DFT results

formula  case  theory  remark  result
SiO₂ glass with six Si atoms per OH group (represented by Si₃₆O₇₅H₆)  reaction Si-OH + HBr → Si-Br + H2O of one molecule with one Si-OH bond, at one 1.62 Å bond picked for a low transition state, with the attacked Si bonded to 4 O, and the leaving O to 1 H and 1 Si at an angle of 124° to the bond  r2SCAN+rVV10  the glass is a bond-switching model  zero-point correction to the energy of the molecule beside the bond before it reacts (relative to the free gas and the empty glass) 0.05 eV; zero-point correction to the transition-state energy (relative to the free gas and the empty glass) 0.14 eV; zero-point correction to the reaction energy (from the free gas and the empty glass, with the by-product removed to the gas) 0.05 eV
amorphous HfAl2O5  reaction Hf-O + NH3 → Hf-NH2 + H-O of one molecule with one Hf-O bond, at one 1.96 Å bond picked for a low product, with the attacked Hf bonded to 6 O, and the leaving O to 2 Hf at an angle of 139° to the bond  r2SCAN+rVV10  a learned potential made the glass; other bonds change too  zero-point correction to the energy of the molecule beside the bond before it reacts (relative to the free gas and the empty glass) 0.17 eV; zero-point correction to the reaction energy (from the free gas and the empty glass) 0.13 eV